DFT results

Sr2TiRuO6 [P4/mmm, No. 123] (+3% [100] uniaxial strain, lateral dimensions fixed) was studied in DFT-PBE, where its mean distance to the nearest neighbour equals 2.136 Å, its shortest distance from O to its first shell of neighbours equals 1.945 Å and its longest distance from O to its first shell of neighbours equals 2.034 Å. Pt2Cu3 [P-3m1, No. 164] (with the lattice vectors of Pt2Al3) was studied in DFT-r2SCAN, where its mean distance to the nearest neighbour equals 2.540 Å and its mean distance from the Cu site to its first shell of neighbours equals 2.752 Å.